HSE06 gives ordered In0.25Al0.5Ga0.25As0.5Sb0.5 (#6) a calculated Eg of 0.7 eV.